{"formula": "CuZnTiP3O12", "sg": "No. 161", "xc": "r²SCAN", "Cu 3d PDOS per atom integrated over occupied states": 8.8, "normalized first moment of the occupied Cu 3d projected density of states about the VBM [eV]": -3.56, "Zn 3d PDOS per atom integrated over occupied states": 10, "normalized first moment of the occupied Zn 3d projected density of states about the VBM [eV]": -4.44, "Ti 3d PDOS per atom integrated over occupied states": 1.9, "normalized first moment of the occupied Ti 3d projected density of states about the VBM [eV]": -4.21}
{"formula": "Pd6YGe4", "sg": "No. 187", "xc": "r²SCAN", "free-carrier plasma frequency [eV]": 3.08, "rms band velocity at the Fermi level [×10⁵ m/s]": 4.02, "bulk resistivity × electron mean free path [×10⁻¹⁶ Ω m²]": 24.1, "ωp,min [eV]": 2.92, "largest principal value of ωp [eV]": 3.38, "product of bulk resistivity and mean free path (ρ0λ) along the optimal axis [×10⁻¹⁶ Ω m²]": 18.1}
{"formula": "CrW3B3", "sg": "No. 63", "xc": "r²SCAN", "CIELAB lightness L*": 78, "redness (a*)": 3, "yellowness (b*)": 4, "C* (CIELAB color)": 5}
{"formula": "YBaTlBr6", "sg": "No. 163", "xc": "r2SCAN+rVV10", "energy above the ground-state hull [meV per atom]": 74, "cohesive energy (E_coh) [eV atom⁻¹]": 3.94, "ρ [g/cc]": 4.35, "formation energy per atom including spin-orbit coupling [eV atom⁻¹]": -1.934}